DFT results

formula  space group  lab value  functional  remark  ρ [g cm⁻³]
Ge3 La1 Sr1  Cmcm  -  r2SCAN  -  5.69
spinel Yb2CdSe4  -  density = 6.6 g/cm³ (spinel)  r2SCAN+rVV10  -  6.64
Co2 In1 Pr1  Pmma  -  r2SCAN  -  7.88
Tm2Co12P7  P-6  -  r2SCAN  -  8.58
AuInZrTe3  Cmcm  -  r2SCAN+rVV10  -  7.87
Ni1 O6 Sb1 Sr2  C2/m  -  r2SCAN+U  -  6.15
SrMg2Zn3  Cmcm  -  r2SCAN  -  4.10
Ce2 In8 Pd1  P4/mmm  -  r2SCAN  -  7.95
Cu1 Pt3 Sn4 Y2  P-4m2  -  r2SCAN  -  10.1
Ag1 Au1 La1 Y1  Amm2  -  r2SCAN  -  8.46
Al2 Ge1 S4  Cccm  -  r2SCAN  -  2.89
CoTiF6  C2/m  -  r2SCAN+U  -  3.32
O6 Se2 Te1  R3  -  r2SCAN+rVV10  -  4.58
Ca1 F6 Zr1  Cmme  -  r2SCAN  -  3.98
Gd1 Mn3 O12 V4  R-3  -  r2SCAN+U  -  5.78
C8H16CuIN2  C2221  -  r2SCAN+rVV10  -  2.01
Cu2 P2 U1  P-3m1  -  r2SCAN  -  8.40
Ca1 Ga1 Nb1 O5  C2/c  -  r2SCAN  -  4.53
C9H8N2S  P43  -  r2SCAN+rVV10  -  1.48
Au3 Cu1 Ga4 Sr2  P-4m2  -  r2SCAN  -  8.85
Mg4 Pt1 Zn3  P4/mmm  -  r2SCAN  elastically unstable  6.02
Ca2MnH6  Fm-3m  -  r2SCAN  -  2.65
Co1 Cu1 Ir1 Ta1  F-43m  -  r2SCAN  elastically unstable  15
Au6 Ca1 Ge2  P4/mmm  -  r2SCAN  -  13.1
Al2 O6 V1 Zn1  C2/c  -  r2SCAN+U  -  4.07
La2 Rh4 Sn3 Y1  P-4m2  -  r2SCAN  -  8.39
Au6 Ni1  C2/m  -  r2SCAN  elastically unstable  17.5
As2 Ba1 In2 O7  R32  -  r2SCAN  -  4.32
As3 Pd1 Pt4 Sr2  P-4m2  -  r2SCAN  -  10.7
Au1 La2 P3 Pt4  P-4m2  -  r2SCAN  -  11.9
CsCl-type RhIn  -  -  r2SCAN  elastically unstable  11
Co3 Ga7  Im-3m  -  r2SCAN  -  7.52